First-principles data

DFT (PBEsol) gives calcium lead selenide (CaPbSe₂) in P4/mmm (remark: doubtful) a mixing enthalpy with respect to Fm3̄m CaSe and Fm3̄m PbSe of 8.645 meV per atom.